First-principles data

Crystal & Space group & Method & Remark & Formation energy from the elements [eV atom⁻¹] & expt. \\
\hline
C2Hf4N3Ti & R3m & PET-MAD-S 1.6 (machine-learned potential) & - & -1.6 & - \\
As2Ga8P3Sb3 & Pm & SCAN & doubtful: it includes the strain energy of another functional's geometry & -0.3 & - \\
spinel CdGa2O4 & Fd-3m & r2SCAN & - & -1.9 & formation enthalpy -1355 kJ/mol, or -2.0064 eV/atom (298 K) \\
AuGaAlSb3 & Imm2 & PW91 & - & 0.0 & - \\
GeNi3Ta2 & P6_3/mmc & PBE & - & -0.3 & - \\
Cs2F3GaI3Tl & R3m & PBE & - & -1.5 & - \\
TiSiO4 & P2 & PBEsol & - & -2.9 & - \\
CSi3 & Pmn2_1 & r²SCAN+rVV10 & doubtful: it includes the strain energy of another functional's geometry & 0.1 & - \\